Computed values

SiGe (P3m1), at 6 GPa | B3LYP | calculated minimum direct band gap 1.982 eV
Cs3RbCu2AsP (Pm) | DFT-HSE06 (remark: doubtful: it includes the strain energy of another functional's geometry) | mixing enthalpy with respect to Pm Cs3RbCu2As2 and Pm Cs3RbCu2P2 -2.015 meV/atom
Hf4RhCd (P4/mmm, No. 123) | DFT-r2SCAN | electrical resistivity at 300 K 31.9 uOhm cm
Ru2Co (P6_3/mmc, No. 194) | DFT-PBEsol | wavenumber of the lowest-lying optical phonon at the Brillouin zone centre (negative if imaginary) 90.66 1/cm